cubic ruthenium aluminum silicide Ru4AlSi3 in No. 229 | PBEsol, with faces that a learned potential relaxed and DFT didn't | E_f (5 nm NP, from slabs relaxed by MLIP, not DFT) -0.488 eV per atom